With r2SCAN, we obtain for tetragonal Y₂ZrPd₅Al₂ [#127] a reflectivity at 450 nm of 35 %, a reflectivity at 550 nm of 46 %, a reflectivity at 633 nm of 56 % and a reflectivity at 650 nm of 56 %.
Calculations on tetragonal Ba₂AuZn₄Al₃ [#115] with r2SCAN yield an unscreened plasma energy of the conduction electrons of 4.37 eV, a lowest of the three principal unscreened plasma energies of 3.41 eV, a lowest plasmon excitation energy of 10.97 eV, a plasmonic figure of merit −ε′/ε″ at 633 nm of 0.43, a fraction of incident sunlight absorbed by an opaque specimen of 37 % and a T_vis of a 10 nm film of 29 %.
With r2SCAN+rVV10, we obtain for Rb3K2NpS6 [C2/m] a computed minimum vertical band gap in the presence of SOC of 0.44 eV.
Calculations on monoclinic Ca₆AlCr₃Si₆O₂₄ [#15] with r2SCAN+U yield a shortest Si–O bond length of 1.64 Å, a shortest Al–O bond length of 1.93 Å, a shortest Cr–O bond length of 1.99 Å and a shortest Ca–O bond length of 2.34 Å.
Calculations on CsKRhCl6 [P312] with r2SCAN+rVV10 yield a ΔE to next VB (same spin) of 0.01 eV.
Calculations on orthorhombic MgZrZn₁₀ [#47] with r2SCAN yield a second-order elastic constant C44 of 37.6 GPa, a second-order elastic constant C55 of 57.0 GPa and a second-order elastic constant C66 of 64.4 GPa.
Calculations on orthorhombic SrPdSi₂ [#63] with r2SCAN yield an unscreened plasma energy of the conduction electrons of 4.93 eV, a lowest of the three principal unscreened plasma energies of 3.35 eV, a lowest plasmon excitation energy of 14.65 eV, a plasmonic figure of merit −ε′/ε″ at 633 nm of 0.29, a fraction of incident sunlight absorbed by an opaque specimen of 44 % and a T_vis of a 10 nm film of 47 %.
Calculations on rhombohedral Sr₃SeO₆ [#148] with r2SCAN yield an atomic volume of 14 Å³/atom.
Calculations on tetragonal LiZn₂InTe₄ [#121] with r2SCAN shifted to the HSE06 gap + spin-orbit coupling yield a computed optical absorption onset relative to E_g of 0.05 eV, a direct absorption edge (α = 10 μm⁻¹) of 2.77 eV, an α at 589 nm (direct transitions only) of 1.7 per μm and an ideal solar cell efficiency for a 0.5 μm thick absorber with direct absorption only of 21.0 %.
Calculations on tetragonal PdPtSe₂ [#115] with r2SCAN yield a plasma energy of 0.90 eV, a root mean square (RMS) electron velocity on the Fermi surface of 2.36 ×10⁵ m/s, an interconnect figure of merit ρλ of 155 ×10⁻¹⁶ Ω m², a minimum unscreened plasma frequency of 0.83 eV, a largest intraband plasma frequency of 1.01 eV and a resistivity scaling figure of merit ρλ for the best axis of 118 ×10⁻¹⁶ Ω m².
With r2SCAN+rVV10, we obtain for HfSbSe4 [C2/m] a volume-normalised absorption cross-section of a small spherical particle in water over 400–700 nm of 8.6 μm²/μm³ and a volume-normalised absorption cross-section of a small spherical particle in water over 700–1350 nm of 4.2 μm²/μm³.
With r2SCAN, we obtain for tetragonal Mg₂VCo₅B₂ [#127] an electronic DOS at the Fermi energy of 0.25 per eV per atom.
Calculations on tetragonal TbIrSi₃ [#107] with r2SCAN yield an unscreened plasma energy of the conduction electrons of 4.21 eV, a lowest of the three principal unscreened plasma energies of 4.11 eV, a lowest plasmon excitation energy of 18.62 eV, a fraction of incident sunlight absorbed by an opaque specimen of 44 %, a T_vis of a 10 nm film of 21 % and a width of the photon-energy range with hyperbolic dispersion of 0.00 eV.
With r2SCAN+rVV10, we obtain for monoclinic TeSe₂ [#5] an atomic volume of 29 Å³/atom.
With HSE06, we obtain for Li6H4O [Cmcm] a computed bandgap of 4.8 eV.
With r2SCAN, we obtain for orthorhombic NiRuRh₂ [#47] a ρ × λ (worst axis) of 8.36 ×10⁻¹⁶ Ω m².